* tetragonal Al₃Ru₂ (space group I4/mmm), Pd diffusing by the vacancy mechanism, begun from Pd on an Al site and an Al vacancy, lowest pair configuration with Pd relocated to an Ru site: optB86b-vdW on r2SCAN geometries (remark: not checked against measurements; the host rearranges differently round the pair and the lone vacancy) solute–vacancy binding energy (positive = attractive) 0.47 eV
* NiSi (space group Pnma), Be migration by the vacancy mechanism, on Si's site, paired with a vacancy of Si, axes b < a < c: r2SCAN meta-GGA (remark: not checked against measurements) solute–vacancy binding energy (positive = attractive) -0.14 eV